Computed values

Task: estimate the SevenNet-l3i5 (machine-learned potential) result for Ca₃Ir₂Ge₄ [No. 12].
Answer: lowest optical phonon at the zone centre (negative if imaginary) 48.76 cm⁻¹

Q: What does PBEsol give for Sc₄Ru₃Co [No. 139]?
A: The lowest optical phonon at the zone centre (negative if imaginary) is 132.8 cm⁻¹.

Task: estimate the PET-MAD-S 1.6 (machine-learned potential) result for CaPd₂Au₄ [No. 139].
Answer: lowest optical phonon at the zone centre (negative if imaginary) 42.59 cm⁻¹

Task: estimate the PBEsol result for RbNa₅As₂ [No. 71].
Answer: lowest optical phonon at the zone centre (negative if imaginary) 38.23 cm⁻¹

Q: What does PET-OMat-S (machine-learned potential) give for Hf₄S [No. 13]?
A: The lowest optical phonon at the zone centre (negative if imaginary) is 60.37 cm⁻¹.

Task: estimate the rVV10 result for Nb₂WS₅Se [No. 8].
Answer: lowest optical phonon at the zone centre (negative if imaginary) 124.8 cm⁻¹

Task: estimate the rVV10 result for SnZnTe₂ [No. 186].
Answer: lowest optical phonon at the zone centre (negative if imaginary) 13.83 cm⁻¹

Q: What does PET-OMat-S (machine-learned potential) give for Y₂SnC [No. 194]?
A: The lowest optical phonon at the zone centre (negative if imaginary) is 43.17 cm⁻¹.